Calculated properties

- Ca2GaGeAs [P21/m]: r²SCAN+rVV10 magnitude of the Ge quadrupole coupling constant 13.4 MHz, position of the highest-frequency peak in the germanium NQR spectrum 2.21 MHz, electric field gradient V$_{zz}$ at As 13.1 ×10²¹ V/m², As-site field-gradient asymmetry parameter 0.85, magnitude of the As quadrupole coupling constant 98.5 MHz, position of the highest-frequency peak in the arsenic NQR spectrum 54.9 MHz
- Ca3Mn2V3O12 [Ia-3d]: r²SCAN+U magnitude of the Mn quadrupole coupling constant 0.486 MHz, position of the highest-frequency peak in the manganese NQR spectrum 0.146 MHz, electric field gradient V$_{zz}$ at V -1.13 ×10²¹ V/m², V-site field-gradient asymmetry parameter 0.00, magnitude of the V quadrupole coupling constant 1.42 MHz, position of the highest-frequency peak in the vanadium NQR spectrum 0.305 MHz
- PbYCuSe2S [Cmcm]: r2SCAN meta-GGA magnitude of the Cu quadrupole coupling constant 1.34 MHz, position of the highest-frequency peak in the copper NQR spectrum 0.741 MHz, electric field gradient V$_{zz}$ at Se 5.36 ×10²¹ V/m², Se-site field-gradient asymmetry parameter 0.82, electric field gradient V$_{zz}$ at S -5.84 ×10²¹ V/m², S-site field-gradient asymmetry parameter 0.74
- tetragonal MoRh$_6$Pd [P4/mmm, tetragonal]: r2SCAN meta-GGA magnitude of the Pd quadrupole coupling constant 14.1 MHz, position of the highest-frequency peak in the palladium NQR spectrum 4.24 MHz